Computed values

C4H6CuN8 (P21/c) by r2SCAN+rVV10 shifted to the HSE06 gap → RI (long-wavelength limit) 1.71, ε∞ 2.92, real refractive index (589 nm) 1.74, long-wavelength birefringence 0.453, 589 nm birefringence 0.488, reciprocal dispersive power 35